Simulation summary

compound & symmetry & method & average volume per atom [Å³ per atom] \\
\hline
SrFe5OsO11 & Pnma & r2SCAN+U & 11.0 \\